DFT-r2SCAN run on Co8Pt in I4/mmm, face: (0 0 1) finished: mean specific surface energy of the Wulff polyhedron = 2.27 J/m², dominant facet family's share of the equilibrium crystal shape (ECS) area = 47 %, particle flatness (Wulff model) = 1, degree of elongation of the equilibrium particle shape = 1.021, equilibrium crystal shape (ECS) sphericity Ψ = 0.95, formation energy E_f of 5 nm NPs = 0.188 eV per atom
DFT-r2SCAN run on Ti2Sn in I4/mcm finished: formation energy from the elements = -0.2 eV per atom
DFT-HSE06 run on ZnGaPS in R3m finished: valence band complexity factor N_v*K* from HSE06 = 1.3, minimum effective mass of holes over all directions at the HSE06 level = 0.38 m_0, HSE06 hole effective mass along the heaviest direction = 1.93 m_0, smallest HSE06-calculated vertical energy distance from the hole band to the next band near the VB edge = 0.06 eV, assured N_v*K* for holes (HSE06) = 1.3, assured DOS mass m_d* for holes from HSE06 = 0.61 m_0
DFT-HSE06 run on Ag3AsSe4 in Pmn21 finished: formation energy from the elements = -0.2 eV per atom
r2SCAN+rVV10 run on Th3SiBi2 in Fddd finished: calculated density = 10.00 g/cm3, energy relative to competing phases = -1 meV per atom, cohesive energy per atom = 5.60 eV per atom, density of states at the Fermi level = 0.58 per eV per atom
r2SCAN+rVV10 run on Y2BeC2 (103) in I4/mmm finished: E_surf = 1.6 J/m²
DFT-r2SCAN run on ThOs2Ge2 in I4/mmm finished: calculated density = 13.67 g/cm3, energy relative to competing phases = 12 meV per atom, cohesive energy per atom = 6.44 eV per atom, density of states at the Fermi level = 0.49 per eV per atom
DFT-PBEsol run on MnP-type IrSi finished: bulk modulus = 233 GPa
r2SCAN+U run on Ca16AlV15O48 in P-1 finished: atomic volume = 11 Å³/atom
DFT-r2SCAN run on GdMg2Ir (001) in Cmcm finished: work function = 3.2 eV
DFT-r2SCAN run on MgIn2GeN4 (010) in Pmn21 finished: E_surf = 1.6 J/m²
r2SCAN+rVV10 run on MgAuIn (331) in F-43m finished: E_surf = 1.0 J/m²
DFT-r2SCAN run on ScHf in Pmma finished: modulus of rigidity (G) = 48 GPa, Young's modulus E = 120 GPa
DFT-r2SCAN run on Gd5Ru2O12 in C2/m, neutral oxygen monovacancy (V_O), under oxygen-rich conditions finished: defect formation enthalpy ΔH_f = 3.7 eV
DFT-r2SCAN run on Zn18IrW17N36 (01-1) in P1 finished: E_surf = 1.8 J/m²
r2SCAN+rVV10 run on ordered Hf0.5Zr0.5O2 in P21/c finished: atomic volume = 13 Å³/atom
DFT-r2SCAN run on Ni2PtSi4 in R-3m finished: average vacancy-set energy = 1.50 eV
r2SCAN+rVV10 run on PtSe4 in P21/c finished: calculated density = 7.46 g/cm3, energy relative to competing phases = 64 meV per atom, cohesive energy per atom = 3.59 eV per atom, density of states at the Fermi level = 0.21 per eV per atom
DFT-r2SCAN run on SrNi2Ir3 in P6/mmm finished: net spin moment = 0.0 μB/atom
DFT-HSE06 run on BaPbTi2O6 in I4mm finished: computed smallest direct gap = 3.64 eV, bandgap calculated with spin–orbit coupling (SOC) = 3.22 eV
r2SCAN+rVV10 run on Cu2BeGeTe4 in I-4, neutral Cu vacancy finished: net moment change per monovacancy (ΔM_vac) = 0.00 Bohr magnetons
DFT-r2SCAN run on Sc3SnN (110) in Pm-3m finished: work function = 2.8 eV
DFT-r2SCAN run on Pt2Bi3Sb in P21, (001) surface finished: E_surf = 0.7 J/m²
DFT-r2SCAN run on Ba3Ag3Cd2 (010) in Cmcm finished: E_surf = 0.4 J/m²
RPBE run on Hf2ZrGaN (130) in Cmcm finished: RPBE adsorption energy of O = -2.769 eV
DFT-r2SCAN run on Mn2TaSe6 in P-31m finished: modulus of rigidity (G) = 16 GPa, Young's modulus E = 41 GPa
DFT-r2SCAN run on Zr4N5 in C2/m, zinc in an interstitial position (Zn_i) (remark: with one Zr atom pushed out of its site, with the framework broken) finished: binding energy (BE) of one additional Zn atom = -1.22 eV
r2SCAN+rVV10 run on KGd(CO3)2 in C2/c finished: formation energy from the elements = -2.3 eV per atom
DFT-r2SCAN run on AgZn2O(BO3) in P21/c finished: modulus of rigidity (G) = 25 GPa, Young's modulus E = 68 GPa
DFT-r2SCAN run on Sr2Pd2Pt2P3 (112) in I-4m2 finished: work function = 3.9 eV
DFT-r2SCAN run on Gd15LuBi16O48 in R3 finished: modulus of rigidity (G) = 37 GPa, Young's modulus E = 95 GPa
r2SCAN+U run on Rb2Ti4O9 in C2/m finished: modulus of rigidity (G) = 37 GPa, Young's modulus E = 95 GPa